DFT results

CoPt3 (space group Pm-3m), +1% uniaxial strain along [001], other dimensions held by PBEsol+DMFT => largest persistent d-electron local moment in the paramagnet 1.702 μB, largest instantaneous d-electron local moment 1.956 μB, mass enhancement factor 3.501
La₂Ni₃MnPb₄ (space group P4̄m2, no. 115) by PET-OMat-S (machine-learned potential) (remark: not the ground state) => atomic volume 22.7 A^3/atom
LiFeF6 (space group R-3) by vdW-DF-cx (remark: doubtful: it includes the strain energy of another functional's geometry) => enthalpy of formation -2.21 eV atom⁻¹
ZnN (space group F4̄3m, no. 216), using the CoN cell parameters by rSCAN => DOS near EF (about ±0.2 eV) 0.598 states/eV per atom, average vF 5.539 10⁵ m/s
Co₃Mo₂Al (space group P4/mmm, no. 123), using the Ti₃Mo₂Al cell parameters by MACE-MPA-0 (machine-learned potential) => elastic constant C11 17.59 GPa, elastic constant C12 45.22 GPa, elastic constant C13 22.96 GPa, elastic constant C33 53.31 GPa, elastic constant C44 13.79 GPa
ScNb₂O₆ (space group P2₁, no. 4) by SOGGA => DOS near EF (about ±0.4 eV) 0.401 states/eV per atom
BaSrSn₂Se₄ (space group P2/m, no. 10) by optB88-vdW => atomic volume 31.3 A^3/atom
Mn₂Ge (space group P6̄2m, no. 189) by MACE-MPA-0 (machine-learned potential) (remark: doubtful: it relaxed to a cell whose proportions differ from the given one's by over 8%) => compression modulus 99 GPa